Relaxed structures from a DFT study of these cases:
- C on O's site with added F near the interface of amorphous HfO2 on amorphous InGaZnO4
- C on O's site near the interface of amorphous HfO2 on amorphous InGaZnO4

They can include metastable forms and reference structures, such as a clean host or a free molecule. Learned potentials proposed many of the starting structures, and made any amorphous part.

A periodic cell (CGa20Hf40In20O159Zn20, charge +6), relaxed in HSE06:
260
Lattice="11 0 0 0 11 0 0 0 26.3517" pbc="T T T"
O 7.74 0.98 -0.001
O 5.782 8.5 0.003
In 1.556 9.358 0.122
O 5.007 0.15 0.426
O 3.199 8.191 0.599
In 9.398 2.127 0.741
Ga 0.824 4.363 0.653
O 10.194 5.648 0.656
Zn 5.049 2.068 0.954
O 10.88 8.081 1.046
O 7.096 5.481 1.303
Zn 6.837 7.511 1.395
O 7.553 9.704 1.431
O 4.09 4.953 1.738
In 4.688 9.592 1.727
In 9.606 9.741 1.713
O 0.672 10.362 1.738
O 1.551 5.547 1.848
In 1.882 1.033 1.921
Zn 7.137 0.603 1.971
O 0.863 2.914 1.999
Ga 8.829 5.504 1.955
O 3.623 2.077 2.344
O 6.446 2.498 2.321
Zn 5.815 4.407 2.299
Ga 0.346 6.843 2.336
In 3.321 6.775 2.331
O 8.52 7.317 2.424
O 9.174 0.865 2.483
O 9.179 3.713 2.451
Zn 2.857 3.834 2.716
O 5.173 7.786 2.659
O 3.087 10.335 2.869
O 1.684 7.829 3.131
O 5.822 10.817 3.313
Ga 1.376 9.603 3.504
Zn 7.85 2.826 3.56
O 10.305 5.946 3.617
In 10.994 3.907 3.686
Zn 4.216 0.861 3.761
O 10.285 9.374 3.816
O 6.173 5.242 3.988
O 1.152 0.502 4.089
In 10.129 0.538 4.439
O 1.916 4.039 4.415
In 9.133 7.697 4.374
In 5.681 7.161 4.593
Ga 6.776 10.249 4.717
O 3.614 6.636 4.806
O 7.221 8.498 4.843
O 10.12 2.666 5.111
O 8.252 0.273 5.188
O 7.368 3.128 5.414
O 1.689 9.113 5.536
O 3.864 0.946 5.605
Ga 6.138 4.453 5.603
In 1.985 0.25 6.045
In 2.707 4.998 5.978
Ga 2.912 7.864 6.035
Ga 8.939 3.178 6.377
O 4.538 4.101 6.392
O 6.728 6.062 6.403
O 9.592 7.44 6.428
O 6.153 10.782 6.443
O 10.936 10.896 6.556
O 4.68 8.228 6.657
Zn 10.978 8.848 6.702
Zn 4.191 2.263 6.904
Ga 7.838 0.325 6.978
O 2.048 2.175 7.172
O 2.127 6.647 7.183
Ga 8.374 6.36 7.322
Ga 4.834 9.934 7.392
O 8.837 4.568 7.614
O 8.56 1.881 7.674
C 1.231 2.949 7.745
Zn 5.44 6.747 7.742
O 3.079 10.327 7.691
O 1.466 4.204 7.751
O 8.694 10.217 8.141
O 0.16 2.484 8.287
In 10.497 0.294 8.519
O 4.841 2.414 8.721
O 7.391 7.112 8.73
O 0.499 9.257 8.743
Zn 1.451 5.998 8.892
O 5.757 10.071 8.993
O 4.84 5.759 9.206
In 8.241 3.248 9.266
Ga 2.279 9.795 9.268
In 7.586 9.046 9.39
Zn 5.797 0.965 9.585
Ga 5.001 4.004 9.612
O 10.602 6.579 9.768
O 3.491 8.576 9.935
O 1.899 0.363 10.102
Ga 10.768 8.361 10.23
Zn 0.082 2.683 10.333
O 6.783 4.306 10.268
O 7.406 1.63 10.361
O 10.244 0.935 10.464
O 1.829 3.152 10.668
O 9.575 3.805 10.744
O 2.207 5.939 10.684
In 6.396 6.398 10.661
O 9.167 9.145 10.806
Ga 4.815 9.547 10.894
In 3.281 1.696 11.115
Ga 9.793 5.601 11.12
O 6.387 8.521 11.076
O 4.851 0.353 11.165
O 4.589 3.407 11.36
O 1.203 8.56 11.376
Ga 2.883 7.496 11.473
In 8.606 0.494 11.625
O 8.276 6.399 11.741
Zn 0.858 0.358 11.775
Ga 1.748 4.568 11.813
Zn 6.594 3.066 11.941
O 4.6 6.433 11.97
O 0.056 5.011 12.499
O 3.862 8.947 12.476
Ga 4.345 4.818 12.847
In 8.42 8.521 12.763
O 10.696 10.214 12.789
O 2.515 0.817 12.867
O 8.011 2.121 12.989
O 2.732 3.907 13.242
Ga 0.748 8.714 13.195
O 7.83 10.532 13.242
O 0.249 1.96 13.256
Zn 5.265 7.873 13.346
In 9.715 3.237 13.389
O 6.076 4.368 13.42
O 1.856 6.981 13.4
O 10.22 7.712 13.635
Zn 7.44 5.813 13.88
O 7.01 7.636 13.882
Zn 3.402 10.253 13.923
O 9.209 5.011 14.236
Zn 10.53 0.287 14.287
Hf 0.02 6.072 14.363
Hf 2.175 2.072 14.504
O 4.257 5.833 14.663
O 1.754 9.162 14.725
Hf 7.61 0.997 14.834
O 4.509 8.664 15.1
Hf 2.939 7.317 15.152
O 3.509 0.642 15.275
O 6.137 2.455 15.4
O 9.02 2.696 15.512
Hf 5.36 4.345 15.538
O 0.91 0.609 15.618
O 9.203 0.241 15.655
O 0.941 3.088 15.782
O 3.562 3.136 15.816
O 1.552 5.945 15.771
O 6.166 10.951 15.815
O 7.034 5.413 15.944
O 10.154 6.103 16.244
Hf 8.925 4.548 16.413
Hf 4.839 1.441 16.584
O 7.559 8.247 16.572
Hf 5.83 9.076 16.585
Hf 1.165 9.909 16.715
Hf 10.456 1.711 16.881
O 10.793 8.422 16.95
O 2.396 8.017 17.036
Hf 2.082 3.459 17.42
O 5.244 4.37 17.518
Hf 0.725 6.717 17.532
O 10.402 3.765 17.643
O 5.009 7.477 17.666
Hf 8.962 8.836 17.843
O 10.596 10.753 17.805
O 2.51 10.401 18.042
Hf 6.517 6.127 18.107
O 6.089 1.558 18.184
O 3.597 2.248 18.206
O 8.007 4.627 18.179
O 1.149 1.925 18.288
O 5.088 9.946 18.33
O 9.095 1.782 18.373
O 1.959 5.196 18.48
O 7.896 10.339 18.484
O 7.989 7.338 18.935
Hf 3.494 8.555 18.869
O 10.513 6.168 19.099
Hf 5.44 3.264 19.263
Hf 9.363 3.59 19.442
O 1.539 7.818 19.436
Hf 2.585 0.863 19.536
Hf 9.576 0.275 19.63
Hf 6.252 0.059 19.653
O 5.725 5.482 19.746
O 9.898 8.95 19.805
O 7.215 3.058 20.212
Hf 1.113 5.654 20.334
O 0.573 0.138 20.437
O 4.721 1.336 20.353
O 2.959 9.96 20.438
O 4.113 7.636 20.54
O 0.273 3.914 20.585
Hf 9.165 6.97 20.558
O 4.162 3.833 20.703
O 7.935 0.134 20.847
O 9.732 1.983 20.757
O 8.797 5.027 20.845
Hf 0.744 9.125 20.904
O 2.287 2.008 21.21
O 5.891 9.774 21.326
Hf 4.46 5.775 21.457
O 0.023 7.042 21.583
Hf 0.401 2.134 21.793
O 2.347 5.918 21.891
Hf 7.469 3.917 22.022
O 7.95 7.726 21.974
Hf 4.049 9.274 22.149
Hf 4.111 2.325 22.216
O 6.197 5.428 22.323
Hf 7.794 9.752 22.323
O 1.97 8.654 22.448
O 9.986 9.627 22.38
O 3.993 0.255 22.745
O 6.117 2.57 22.899
O 3.938 4.276 23.07
O 4.817 7.483 23.087
O 8.747 2.772 23.19
O 0.653 0.761 23.378
O 8.325 5.281 23.432
Hf 1.375 6.955 23.369
O 0.426 3.323 23.453
Hf 6.978 6.827 23.625
O 8.404 0.103 23.879
O 6.953 8.88 23.982
O 3.232 2.15 24.231
Hf 10.323 10.428 24.226
Hf 9.744 4.192 24.307
O 10.803 6.057 24.349
O 3.655 9.379 24.433
O 6.013 0.319 24.512
Hf 7.311 1.881 24.455
Hf 4.037 0.311 24.812
O 2.754 6.334 24.758
O 0.505 8.633 24.766
Hf 1.176 2.017 24.97
Hf 3.88 4.299 24.975
O 5.445 5.869 25.086
Hf 4.297 7.622 25.163
O 8.084 6.861 25.399
O 8.242 3.444 25.596
O 5.43 3.136 25.712
Hf 9.943 7.323 25.712
O 9.21 9.358 25.73
Hf 7.17 9.999 25.707
O 10.656 0.808 25.767
O 10.737 3.293 25.931
O 2.192 3.7 25.93
Zn 6.816 4.717 25.941
O 2.28 0.432 26.071

A periodic cell (CGa20Hf40In20O159Zn20, charge +6), relaxed in HSE06:
260
Lattice="11 0 0 0 11 0 0 0 26.3517" pbc="T T T"
O 7.817 1.113 0.023
O 5.892 8.479 0.087
In 1.594 9.423 0.123
O 5.146 0.116 0.409
O 3.296 8.296 0.499
Ga 0.725 4.386 0.558
O 10.216 5.662 0.705
In 9.568 2.076 0.817
Zn 5.078 2.037 0.931
O 0.024 8.02 1.063
O 4.197 4.954 1.347
O 7.161 5.625 1.508
O 7.611 9.78 1.466
Zn 6.871 7.654 1.618
In 4.708 9.619 1.735
O 0.656 2.818 1.836
O 1.61 5.47 1.8
In 9.642 9.594 1.774
O 0.655 10.343 1.759
In 1.847 1.046 1.906
Zn 7.148 0.633 1.962
In 3.382 6.766 1.965
Ga 8.932 5.579 2.074
O 3.594 2.124 2.251
Zn 5.852 4.396 2.251
O 6.395 2.51 2.352
Ga 0.473 6.816 2.403
O 8.657 7.472 2.444
O 9.182 3.759 2.466
Zn 2.935 3.925 2.478
O 9.116 0.987 2.637
O 5.093 7.779 2.731
O 3.101 10.407 2.79
O 1.874 7.793 3.066
O 5.816 10.834 3.317
Zn 7.96 2.64 3.483
Ga 1.494 9.58 3.514
In 0.008 3.817 3.635
O 10.34 5.934 3.608
Zn 4.226 0.944 3.706
O 10.355 9.341 3.841
O 5.627 5.139 4.008
O 1.172 0.53 4.064
O 1.982 3.958 4.187
In 10.168 0.464 4.507
In 9.134 7.758 4.461
In 5.504 7.112 4.678
Ga 6.736 10.211 4.723
O 7.121 8.433 4.788
O 10.209 2.629 5.146
O 8.266 0.151 5.216
O 3.502 6.474 5.213
O 7.458 3.16 5.297
O 1.881 9.19 5.401
Ga 6.138 4.367 5.548
O 3.871 0.996 5.55
In 2.842 4.632 5.847
In 2.015 0.261 6.017
Ga 2.826 7.85 6.203
Ga 8.972 3.16 6.345
O 6.73 6.001 6.312
O 4.658 3.941 6.529
O 9.548 7.423 6.466
O 6.117 10.773 6.453
O 0.008 10.81 6.574
O 4.662 8.185 6.73
O 2.037 2.385 6.936
Zn 0.156 8.625 6.927
Ga 7.821 0.273 6.99
Zn 4.312 2.085 6.987
Ga 8.345 6.308 7.303
O 1.593 7.287 7.419
Ga 4.84 9.883 7.446
O 8.583 1.847 7.633
C 1.242 3.114 7.601
O 1.475 4.395 7.586
O 8.822 4.531 7.595
Zn 5.462 6.661 7.722
O 3.097 10.365 7.708
O 0.234 2.625 8.208
O 8.674 10.192 8.165
In 10.471 0.301 8.477
O 7.341 7.061 8.701
O 4.765 2.291 8.829
Zn 1.342 6.147 8.925
O 0.459 9.375 8.886
O 5.781 10.036 9.017
O 4.797 5.696 9.176
In 8.268 3.215 9.254
Ga 2.288 9.813 9.29
In 7.583 8.988 9.395
Ga 4.994 3.947 9.594
Zn 5.847 0.893 9.658
O 10.516 6.666 9.834
O 3.497 8.604 9.989
O 1.95 0.401 10.098
O 6.779 4.272 10.219
Zn 0.137 2.725 10.256
Ga 10.748 8.431 10.33
O 10.267 0.994 10.398
O 7.454 1.604 10.353
O 1.884 3.168 10.626
O 9.609 3.829 10.691
O 2.167 5.972 10.674
In 6.346 6.355 10.652
O 9.117 9.193 10.849
Ga 4.832 9.509 10.991
In 3.332 1.678 11.088
Ga 9.758 5.611 11.146
O 6.399 8.469 11.095
O 4.901 0.31 11.243
O 4.623 3.38 11.363
O 1.222 8.572 11.43
Ga 2.875 7.493 11.502
In 8.675 0.465 11.618
Zn 0.88 0.403 11.745
Ga 1.747 4.569 11.779
O 8.209 6.365 11.764
Zn 6.623 3.048 11.934
O 4.58 6.404 11.953
O 0.062 5.008 12.477
O 3.881 8.88 12.558
O 10.694 10.25 12.738
O 2.545 0.786 12.837
Ga 4.344 4.784 12.814
In 8.325 8.519 12.768
O 8.043 2.111 12.965
O 0.281 1.946 13.192
O 2.733 3.907 13.209
Ga 0.719 8.739 13.218
O 7.816 10.539 13.235
In 9.749 3.221 13.373
O 6.077 4.375 13.39
O 1.833 6.966 13.451
Zn 5.207 7.745 13.502
O 10.188 7.717 13.57
Zn 7.449 5.814 13.818
O 6.991 7.641 13.975
Zn 3.404 10.209 13.956
O 9.224 5.017 14.167
Zn 10.564 0.293 14.259
Hf 0.02 6.088 14.328
Hf 2.212 2.054 14.445
O 4.268 5.883 14.645
Hf 7.604 0.978 14.815
O 1.692 9.125 14.774
O 3.522 0.632 15.235
Hf 2.89 7.306 15.227
O 4.455 8.658 15.23
O 6.134 2.456 15.357
O 9.04 2.723 15.471
Hf 5.368 4.366 15.51
O 9.231 0.277 15.614
O 0.935 0.569 15.602
O 0.937 3.045 15.656
O 3.565 3.16 15.754
O 1.52 5.878 15.813
O 6.184 10.923 15.835
O 7.052 5.407 15.881
O 10.094 6.21 16.168
Hf 8.92 4.588 16.324
Hf 4.82 1.461 16.529
Hf 5.795 9.081 16.722
Hf 10.499 1.736 16.784
Hf 1.089 9.882 16.77
O 7.405 8.008 16.916
O 2.276 7.992 17.09
O 10.686 8.425 17.171
Hf 2.003 3.553 17.328
O 10.618 3.951 17.455
O 5.259 4.447 17.482
Hf 0.622 6.661 17.555
O 4.923 7.468 17.757
O 10.622 10.863 17.815
O 2.479 10.416 18.038
O 5.995 1.582 18.13
O 3.531 2.339 18.145
O 8.096 4.644 18.103
Hf 6.572 6.152 18.122
Hf 8.88 8.706 18.144
O 1.106 2.029 18.276
O 9.18 1.965 18.294
O 5.094 9.973 18.429
O 1.982 5.246 18.479
O 7.904 10.372 18.527
Hf 3.459 8.566 18.91
Hf 5.223 3.299 19.213
O 10.493 6.06 19.214
O 7.995 7.208 19.217
Hf 9.702 3.758 19.294
Hf 2.55 0.902 19.524
O 1.517 7.796 19.53
Hf 9.571 0.408 19.56
Hf 6.266 0.271 19.72
O 5.752 5.404 19.778
O 9.899 8.944 19.913
O 4.512 1.334 20.29
O 6.806 2.646 20.26
Hf 1.262 5.752 20.375
O 0.478 0.191 20.475
O 2.889 9.987 20.46
O 0.379 4 20.62
O 8.611 4.812 20.584
O 4.137 7.668 20.57
O 9.694 2.159 20.678
O 4.025 3.905 20.725
O 8.009 0.189 20.879
Hf 9.163 6.717 20.869
Hf 0.672 9.167 20.98
O 2.214 2.021 21.218
O 5.892 9.939 21.387
Hf 4.551 5.798 21.515
O 0.075 7 21.679
Hf 0.344 2.175 21.784
Hf 7.42 3.698 21.807
O 7.865 7.862 21.9
O 2.452 5.974 21.96
Hf 4.052 9.326 22.127
Hf 4.029 2.385 22.22
O 6.32 5.302 22.367
Hf 7.775 9.846 22.362
O 1.982 8.697 22.495
O 10.001 9.593 22.471
O 3.953 0.316 22.734
O 6.037 2.52 22.877
O 8.766 5.622 22.874
O 4.938 7.46 23.022
O 4.005 4.327 23.147
O 8.643 2.845 23.167
O 0.57 0.808 23.381
O 0.348 3.374 23.421
Hf 1.478 6.99 23.431
Hf 7.121 6.815 23.497
O 8.418 0.104 23.963
O 6.986 8.829 24.063
O 3.149 2.176 24.191
Hf 9.666 4.346 24.188
Hf 10.313 10.439 24.276
O 3.807 9.419 24.359
O 6.049 0.341 24.498
Hf 7.186 2.054 24.532
O 10.975 6.046 24.47
Hf 4.067 0.375 24.773
O 2.893 6.428 24.806
O 0.541 8.651 24.808
Hf 1.141 2.075 24.929
Hf 3.948 4.336 25.062
O 5.535 5.881 25.086
Hf 4.486 7.679 25.09
O 8.267 6.6 25.222
O 8.115 3.718 25.419
O 5.408 2.971 25.615
Hf 10.05 7.324 25.736
Hf 7.19 10.071 25.72
O 10.749 0.784 25.838
O 10.62 3.329 25.821
O 9.212 9.289 25.786
O 2.146 3.758 25.887
Zn 7.028 5.127 26.032
O 2.347 0.444 26.067

A periodic cell (CGa20Hf40In20O159Zn20, charge +4), relaxed in HSE06:
260
Lattice="11 0 0 0 11 0 0 0 26.3517" pbc="T T T"
O 7.854 1.156 0.049
O 5.947 8.499 0.123
In 1.648 9.474 0.145
O 5.201 0.134 0.424
O 3.345 8.341 0.535
Ga 0.779 4.436 0.56
O 10.271 5.71 0.718
In 9.602 2.124 0.837
Zn 5.15 2.056 0.973
O 0.072 8.078 1.079
O 4.257 5.002 1.385
O 7.203 5.659 1.545
O 7.646 9.822 1.502
Zn 6.917 7.699 1.667
O 0.717 2.857 1.823
O 1.654 5.52 1.811
In 4.759 9.672 1.79
In 9.692 9.673 1.803
O 0.725 10.386 1.794
Zn 7.205 0.67 2.024
In 1.907 1.101 1.964
In 3.415 6.809 2.004
Ga 8.982 5.603 2.076
O 3.674 2.155 2.298
Zn 5.906 4.423 2.301
O 6.481 2.548 2.38
O 9.231 3.773 2.445
Ga 0.508 6.863 2.409
O 8.727 7.505 2.417
Zn 3.017 3.961 2.497
O 9.177 0.984 2.656
O 5.123 7.812 2.769
O 3.162 10.488 2.841
O 1.895 7.847 3.093
O 5.846 10.884 3.357
Zn 8.038 2.671 3.546
Ga 1.557 9.655 3.542
In 0.072 3.845 3.613
O 10.378 5.956 3.607
Zn 4.278 0.999 3.842
O 10.354 9.388 3.877
O 1.169 0.584 4.107
O 5.672 5.123 4.067
O 2.036 3.964 4.168
In 9.16 7.771 4.449
In 10.148 0.473 4.604
In 5.516 7.111 4.714
O 7.165 8.433 4.72
Ga 6.786 10.213 4.759
O 10.241 2.678 5.088
O 3.487 6.41 5.179
O 8.185 0.335 5.301
O 7.566 3.239 5.345
O 2.073 9.309 5.351
O 3.777 1.392 5.64
Ga 6.201 4.387 5.629
In 2.89 4.511 5.876
In 2.043 0.365 6.068
Ga 2.821 7.831 6.101
O 6.756 6.066 6.323
Ga 9.108 3.235 6.373
O 5.979 10.662 6.361
O 9.567 7.461 6.454
O 0.032 10.742 6.559
O 4.727 4.051 6.667
O 4.632 8.145 6.711
Zn 0.146 8.67 6.92
Ga 7.524 0.622 7.05
O 1.65 2.474 7.054
Zn 4.614 2.155 7.187
Ga 8.368 6.374 7.324
O 1.598 7.423 7.373
Ga 4.772 9.842 7.447
O 8.791 4.59 7.615
O 9.09 1.902 7.666
O 1.55 4.533 7.664
Zn 5.449 6.649 7.714
O 3.056 10.431 7.746
O 6.479 1.934 7.853
C 1.174 3.291 7.862
O 8.39 10.349 8.118
In 10.245 0.203 8.406
O 7.347 7.117 8.704
Zn 1.36 6.226 8.839
O 0.399 9.412 8.881
O 5.647 10.086 9.034
In 7.918 3.121 9.082
O 4.165 2.473 9.203
O 4.778 5.849 9.241
Ga 2.243 9.767 9.289
In 7.482 9.071 9.396
Zn 5.723 1.049 9.544
O 10.47 6.719 9.549
Zn 0.133 2.824 9.564
Ga 4.648 4.129 9.791
O 3.504 8.596 9.967
O 1.988 0.213 10.326
O 10.24 1.018 10.313
O 6.49 4.167 10.3
Ga 10.733 8.402 10.291
O 9.519 3.747 10.39
O 7.354 1.614 10.47
O 2.252 5.898 10.523
In 6.381 6.409 10.623
Ga 9.723 5.584 10.775
O 9.112 9.172 10.814
O 1.456 2.841 10.934
Ga 4.788 9.631 10.942
In 3.244 1.664 11.112
O 6.341 8.542 11.072
O 4.908 0.444 11.214
O 1.244 8.396 11.332
Ga 2.946 7.434 11.423
In 8.624 0.427 11.551
O 3.848 3.864 11.557
Ga 1.823 4.482 11.622
O 8.226 6.189 11.593
Zn 0.682 0.453 11.669
Zn 6.805 2.988 11.935
O 0.011 5.092 12.026
O 4.665 6.589 11.975
In 9.945 3.227 12.565
O 3.929 9.056 12.568
O 10.795 10.024 12.74
Ga 4.502 5.01 12.859
In 8.681 8.557 12.896
O 8.227 2.087 12.957
O 2.815 0.976 13.144
O 0.142 1.708 13.189
O 6.17 4.299 13.231
Ga 0.882 8.534 13.167
O 7.949 10.507 13.243
O 2.061 6.87 13.335
Zn 5.471 8.044 13.307
O 1.766 4.101 13.483
O 10.397 7.448 13.452
Zn 7.728 5.683 13.618
O 7.211 7.521 13.757
O 9.473 4.634 14.014
Zn 3.394 10.297 14.031
Hf 0.294 5.713 14.115
Zn 10.658 0.072 14.263
Hf 1.895 2.284 14.345
O 4.185 5.465 14.618
Hf 7.728 0.983 14.828
O 1.798 8.955 14.759
O 5.993 2.263 15.191
Hf 2.998 7.183 15.212
O 4.742 8.156 15.163
Hf 5.549 4.201 15.448
O 9.323 0.075 15.597
O 1.032 0.421 15.631
O 7.235 5.213 15.591
O 3.381 2.778 15.713
O 8.86 2.509 15.753
O 0.651 2.911 15.788
O 1.674 5.692 15.771
O 10.235 6.091 15.864
O 3.871 10.629 15.883
O 6.45 10.87 15.902
Hf 9.055 4.473 16.186
Hf 4.773 1.251 16.526
Hf 5.722 9.114 16.67
Hf 10.429 1.468 16.764
Hf 1.184 9.718 16.78
O 7.414 8.113 16.944
O 2.332 7.883 17.07
O 10.72 8.277 17.155
Hf 1.929 3.463 17.352
O 5.382 4.429 17.389
Hf 0.569 6.432 17.408
O 10.819 4.277 17.553
O 4.976 7.486 17.849
O 10.559 10.68 17.872
O 8.23 4.77 17.971
O 5.963 1.579 18.087
Hf 8.96 8.814 18.128
O 3.514 2.333 18.196
Hf 6.66 6.225 18.157
O 2.361 10.311 18.216
O 1.067 1.953 18.309
O 9.334 2.029 18.35
O 2.062 5.217 18.488
O 5.105 10.008 18.473
O 7.973 10.467 18.627
Hf 3.516 8.561 18.96
Hf 5.232 3.303 19.153
O 8.058 7.283 19.21
Hf 9.788 3.873 19.288
O 10.565 6.135 19.267
Hf 9.606 0.477 19.649
Hf 2.561 0.897 19.568
O 1.637 7.838 19.643
Hf 6.299 0.297 19.729
O 5.804 5.425 19.743
O 9.949 8.903 19.969
O 6.832 2.659 20.197
O 4.55 1.357 20.314
Hf 1.349 5.819 20.341
O 0.498 0.229 20.535
O 8.626 4.889 20.541
O 0.439 4.056 20.628
O 4.224 7.695 20.632
O 2.949 10.018 20.551
O 9.7 2.269 20.739
O 4.102 3.93 20.724
Hf 9.241 6.811 20.862
O 8.048 0.27 20.956
Hf 0.755 9.177 20.999
O 2.252 2.054 21.242
O 5.944 9.976 21.411
Hf 4.623 5.808 21.525
O 0.148 7.055 21.72
Hf 0.381 2.262 21.808
Hf 7.5 3.687 21.751
O 7.893 7.908 21.905
O 2.518 5.993 21.966
Hf 4.087 2.408 22.215
Hf 4.12 9.355 22.166
O 6.409 5.307 22.348
Hf 7.824 9.89 22.402
O 10.011 9.628 22.521
O 2.043 8.729 22.554
O 4.008 0.353 22.767
O 6.106 2.539 22.857
O 8.857 5.685 22.857
O 5.021 7.471 23.063
O 8.689 2.906 23.187
O 4.081 4.354 23.151
O 0.593 0.874 23.407
O 0.394 3.445 23.445
Hf 1.536 7.004 23.428
Hf 7.184 6.841 23.485
O 8.462 0.167 24.003
O 7.056 8.858 24.1
O 3.187 2.221 24.197
Hf 9.698 4.418 24.208
Hf 10.354 10.488 24.305
O 3.889 9.455 24.395
O 6.099 0.377 24.512
Hf 7.239 2.091 24.537
O 0.036 6.096 24.507
Hf 4.118 0.426 24.797
O 2.955 6.456 24.824
O 0.58 8.711 24.839
Hf 1.183 2.12 24.953
Hf 4.004 4.36 25.065
O 5.582 5.892 25.113
Hf 4.547 7.703 25.122
O 8.336 6.602 25.215
O 8.151 3.758 25.439
O 5.438 2.97 25.627
O 10.662 3.378 25.834
Hf 10.1 7.382 25.757
O 9.248 9.338 25.822
Hf 7.222 10.114 25.756
O 10.795 0.828 25.874
O 2.199 3.806 25.896
O 2.398 0.495 26.088
Zn 7.078 5.172 26.064
